{"formula": "AgAlO2", "sg": "P63/mmc", "case": "-1.2% biaxial strain in the (11-20) plane", "xc": "MS0", "median optical transition energy [eV]": 5.134, "elastic strain energy [meV/atom]": 4.799, "average in-plane stress (σxx + σyy)/2 (tensile > 0) [GPa]": -5.484}
{"formula": "Fr4CuBr3", "sg": "Cmmm", "xc": "r2SCAN", "median optical transition energy [eV]": 7.547}
{"formula": "Mg₃Nb₂O₈", "sg": "C2/m, no. 12", "xc": "mBJ", "median optical transition energy [eV]": 9.163}
{"formula": "LaAlSe₂", "sg": "Cm, no. 8", "xc": "MS2", "median optical transition energy [eV]": 3.334}
{"formula": "KBiTi₂O₆", "sg": "R3, no. 146", "xc": "r2SCAN", "median optical transition energy [eV]": 6.025}
{"formula": "HfSe3", "sg": "P21/m", "case": "-2% biaxial strain in the (001) plane", "xc": "r²SCAN+D3(BJ)", "median optical transition energy [eV]": 4.224, "elastic strain energy [meV/atom]": 8.583, "average in-plane stress (σxx + σyy)/2 (tensile > 0) [GPa]": -2.997}
{"formula": "Si₂C₃", "sg": "C2/m, no. 12", "xc": "mBJ", "median optical transition energy [eV]": 6.857}
{"formula": "cubic antiperovskite Ca₃GeO", "case": "(001) biaxial strain, ε = +1%", "xc": "HSE06", "remark": "doubtful", "median optical transition energy [eV]": 3.518}
{"formula": "LiAlSe2", "sg": "Cm", "xc": "PBEsol", "median optical transition energy [eV]": 5.663, "configurational energy (I-42d ordering taken as zero) [meV/atom]": 124.0}
{"formula": "ilmenite-type ZnGeO₃", "case": "biaxially strained by -2.25% in the (11-20) plane, cell otherwise fixed", "xc": "PBEsol", "median optical transition energy [eV]": 9.909, "elastic strain energy [meV/atom]": 14.65, "average in-plane stress (σxx + σyy)/2 (tensile > 0) [GPa]": -10.54}
{"formula": "CO", "sg": "Pnma, no. 62", "case": "at 0.5 GPa", "xc": "SCAN0", "remark": "doubtful: the result may owe much to the strain of another method's geometry", "median optical transition energy [eV]": 14.02}
{"formula": "Sr₂HfPtO₆", "sg": "Fm-3m, no. 225", "case": "at 2.5 GPa", "xc": "HSE06+BSE", "median optical transition energy [eV]": 7.310}
{"formula": "cubic perovskite RbCdF₃", "xc": "r²SCAN+rVV10", "median optical transition energy [eV]": 14.86}
{"formula": "BaBi₂S₄", "sg": "Cmcm, no. 63", "case": "fixed SrBi₂S₄ cell", "xc": "PBEsol", "median optical transition energy [eV]": 3.415}
{"formula": "CdHgGe₂P₃As", "sg": "P1, no. 1", "xc": "MS-B86bl", "median optical transition energy [eV]": 3.290}
{"formula": "HAlS₂", "sg": "Pmn2₁, no. 31", "xc": "G0W0+BSE", "median optical transition energy [eV]": 7.449}
{"formula": "β-GaSe", "sg": "P6₃/mmc, no. 194", "case": "[0001] axis strained by +1%, remaining dimensions unchanged", "xc": "LDA", "median optical transition energy [eV]": 4.455}
{"formula": "RbLiGeF6", "sg": "P312", "xc": "mBEEF", "median optical transition energy [eV]": 16.67}
{"formula": "MgAg₂GeSe₄", "sg": "Fmm2, no. 42", "xc": "sX-LDA", "median optical transition energy [eV]": 5.321}
{"formula": "ZrPtSSe₃", "sg": "Cm, no. 8", "xc": "r²SCAN+D3(BJ)", "median optical transition energy [eV]": 3.078}
{"formula": "MgCd₃SeTe₃", "sg": "P3m1, no. 156", "case": "(0001) biaxial strain, ε = -3.6%", "xc": "HSE06+BSE", "median optical transition energy [eV]": 4.341}
{"formula": "NaP3O8", "sg": "C2/m", "xc": "SCAN+rVV10", "median optical transition energy [eV]": 13.86}
{"formula": "HfZrSnS₃Se₃", "sg": "Cm, no. 8", "xc": "rev-vdW-DF2", "median optical transition energy [eV]": 3.068}
{"formula": "CaZrNb2O8", "sg": "I-4m2", "case": "+3% shear strain between [110] and [001]", "xc": "r2SCAN", "median optical transition energy [eV]": 8.091, "elastic strain energy [meV/atom]": 0.930, "shear stress τ [GPa]": 0.734}